DFT results

compound & symmetry & case & functional & substitution energy [eV] \\
\hline
BaZnSe$_2$ & P4$_2$/m & point defect Sb$_{Zn}$, on 1 of 8 sublattice sites & r²SCAN & 1.99 \\
Ta$_2$WAl & P4/mmm & point defect Zn$_{Al}$, on 1 of 8 sublattice sites & vdW-DF3-opt1 & 0.33 \\